| formula | case | theory | remark | minimum He ion energy to give the threshold recoil [eV] | minimum Ne ion energy to give the threshold recoil [eV] | minimum Ar ion energy to give the threshold recoil [eV] | minimum Kr ion energy to give the threshold recoil [eV] | minimum Xe ion energy to give the threshold recoil [eV] | minimum electron energy to give the threshold recoil [keV] |
|---|---|---|---|---|---|---|---|---|---|
| reconstructed m-HfO₂(001) with S_O substitutions at 2.8 nm⁻², introduced after reconstruction of the bare surface | recoil ejection of Hf from the surface, out-of-plane outward kick to Hf, surface bonds 4 Hf-O and 2 Hf-S, 1.16 Å below the highest atom, 1.06 nm² cell, T 0 K | r²SCAN molecular dynamics | not checked against measurements; may be off, as the trajectory didn't conserve energy well; it passes close to another atom; from the kinematics of one elastic head-on hit from behind, so not a sputtering threshold | 192 | 45.1 | 27.5 | 18.9 | 16.8 | 765 |
| initially clean Cu(111) surface with H at a coverage of 13.7 × 10¹⁴ cm⁻² | recoil ejection of H from the surface, outermost H atom with 3 H-Cu bonds to the surface, recoil along the outward surface normal, 0.66 nm² cell, 0 K | r²SCAN molecular dynamics | this method missed its lab check on differences between elements' cohesive energies; from the kinematics of one elastic head-on hit from behind, so not a sputtering threshold | 4.19 | 14.9 | 28.0 | 57.3 | 89.0 | 1.24 |
| GaAs(100)-(2×2), ending in As dimers with one H each | recoil ejection of H from the surface, topmost H, bonded to 1 surface As atom, initial velocity along the outward normal, 1.28 nm² supercell, T = 0 K | r²SCAN molecular dynamics | not checked against measurements; from the kinematics of one elastic head-on hit from behind, so not a sputtering threshold | 4.92 | 17.5 | 33.0 | 67.4 | 105 | 1.45 |
| rearranged form of amorphous Si3N4 with NH2 and NH, then modified (added HCl: 0.9 per nm²) | recoil ejection of Cl from the surface, kick along the outward normal to the Cl atom, which has 1 Cl-Si bond to the surface and lies 0.42 Å below the highest atom, 1.16 nm² cell at 0 K | r²SCAN molecular dynamics | not checked against measurements; the fragment may still share charge with the slab where its flight was stopped; a learned potential made the glass; from the kinematics of one elastic head-on hit from behind, so not a sputtering threshold | 16.1 | 6.35 | 5.89 | 7.03 | 8.77 | 87.4 |